Relaxed structures from a DFT study of the reaction H2O(g) → OH* + H* (dissociative adsorption; OH goes to the Ga atom and H to the Sb atom) at two bonded surface atoms (bare Ga and bare Sb) on clean GaSb(110)

They can include metastable forms and reference structures, such as a clean host or a free molecule. Learned potentials proposed many of the starting structures, and made any amorphous part.

A slab (Ga30H14OSb30), relaxed in r2SCAN+rVV10 with the first 24 atoms held:
75
Lattice="12.9505 0 0 0 12.2098 0 0 0 25" pbc="T T F"
H 2.158 3.586 6
H 6.475 3.586 6
H 10.792 3.586 6
H 2.158 9.691 6
H 6.475 9.691 6
H 10.792 9.691 6
H 0 0.906 6.123
H 4.317 0.906 6.123
H 8.634 0.906 6.123
H 0 7.011 6.123
H 4.317 7.011 6.123
H 8.634 7.011 6.123
Ga 0 0 7.404
Ga 4.317 0 7.404
Ga 8.634 0 7.404
Sb 2.158 4.579 7.404
Sb 6.475 4.579 7.404
Sb 10.792 4.579 7.404
Ga 0 6.105 7.404
Ga 4.317 6.105 7.404
Ga 8.634 6.105 7.404
Sb 2.158 10.684 7.404
Sb 6.475 10.684 7.404
Sb 10.792 10.684 7.404
Ga 2.154 2.972 9.52
Ga 6.479 2.972 9.521
Ga 10.792 2.975 9.52
Ga 2.159 9.075 9.515
Ga 6.475 9.075 9.515
Ga 10.792 9.08 9.522
Sb 8.637 1.448 9.574
Sb 12.947 1.448 9.574
Sb 4.317 1.452 9.572
Sb 4.317 7.549 9.567
Sb 8.636 7.549 9.579
Sb 12.949 7.549 9.579
Sb 2.154 4.466 11.716
Sb 6.48 4.466 11.716
Sb 10.792 4.462 11.721
Ga 4.317 5.987 11.671
Ga 8.636 6.002 11.706
Ga 12.948 6.002 11.706
Sb 2.159 10.597 11.693
Sb 6.475 10.597 11.694
Sb 10.792 10.592 11.712
Ga 0 12.126 11.709
Ga 4.317 12.133 11.709
Ga 8.633 12.127 11.709
Sb 4.317 7.538 13.782
Sb 0.003 7.562 13.848
Sb 8.63 7.562 13.849
Sb 0.02 1.458 13.87
Sb 4.317 1.486 13.86
Sb 8.613 1.458 13.87
Ga 2.177 9.088 13.882
Ga 6.456 9.089 13.883
Ga 10.791 9.096 13.921
Ga 2.16 3.04 13.982
Ga 6.473 3.04 13.982
Ga 10.792 2.978 13.951
Ga 0.005 5.569 15.544
Ga 8.629 5.569 15.545
Ga 4.317 11.678 15.513
Ga 8.648 11.651 15.538
Ga 12.937 11.651 15.537
Ga 4.317 5.79 15.742
Sb 2.173 10.357 16.244
Sb 6.461 10.358 16.245
Sb 2.178 4.327 16.314
Sb 6.456 4.327 16.314
Sb 10.792 4.279 16.284
Sb 10.792 10.344 16.294
H 3.548 7.871 17.248
O 4.315 7.275 17.322
H 5.086 7.868 17.254

A slab (Ga30H14OSb30), relaxed in r2SCAN+rVV10 with the first 24 atoms held:
75
Lattice="12.9505 0 0 0 12.2098 0 0 0 25" pbc="T T F"
H 2.158 3.586 6
H 6.475 3.586 6
H 10.792 3.586 6
H 2.158 9.691 6
H 6.475 9.691 6
H 10.792 9.691 6
H 0 0.906 6.123
H 4.317 0.906 6.123
H 8.634 0.906 6.123
H 0 7.011 6.123
H 4.317 7.011 6.123
H 8.634 7.011 6.123
Ga 0 0 7.404
Ga 4.317 0 7.404
Ga 8.634 0 7.404
Sb 2.158 4.579 7.404
Sb 6.475 4.579 7.404
Sb 10.792 4.579 7.404
Ga 0 6.105 7.404
Ga 4.317 6.105 7.404
Ga 8.634 6.105 7.404
Sb 2.158 10.684 7.404
Sb 6.475 10.684 7.404
Sb 10.792 10.684 7.404
Ga 2.156 2.972 9.521
Ga 6.478 2.971 9.519
Ga 10.792 2.974 9.519
Ga 2.16 9.074 9.518
Ga 6.472 9.071 9.512
Ga 10.795 9.076 9.519
Sb -0.001 1.448 9.574
Sb 8.637 1.448 9.572
Sb 4.317 1.45 9.572
Sb 0.001 7.548 9.578
Sb 4.316 7.546 9.572
Sb 8.635 7.551 9.576
Sb 2.155 4.469 11.718
Sb 6.478 4.47 11.711
Sb 10.791 4.467 11.715
Ga -0.001 6.005 11.707
Ga 4.314 5.995 11.687
Ga 8.636 6.004 11.701
Sb 2.16 10.587 11.704
Sb 6.478 10.595 11.69
Sb 10.8 10.585 11.709
Ga 0.005 12.124 11.707
Ga 4.315 12.124 11.703
Ga 8.641 12.116 11.698
Sb 4.313 1.477 13.849
Sb 4.314 7.552 13.804
Sb 8.632 7.562 13.846
Sb 8.623 1.443 13.857
Sb 0.015 1.471 13.857
Ga 6.48 3.006 13.948
Ga 10.789 2.984 13.942
Sb 0.007 7.564 13.851
Ga 2.169 9.101 13.918
Ga 6.46 9.092 13.884
Ga 10.793 9.095 13.924
Ga 2.164 3.035 13.978
Ga 0.026 5.572 15.548
Ga 8.65 5.559 15.53
Ga 8.643 11.646 15.538
Ga 4.282 11.682 15.516
Ga 12.938 11.675 15.526
Ga 4.353 5.756 15.71
Sb 6.441 10.371 16.237
Sb 2.2 4.325 16.307
Sb 6.486 4.286 16.272
Sb 10.811 4.275 16.28
Sb 2.144 10.373 16.274
Sb 10.796 10.354 16.288
H 5.048 7.969 17.124
O 4.48 7.204 17.335
H 4.823 6.833 18.158
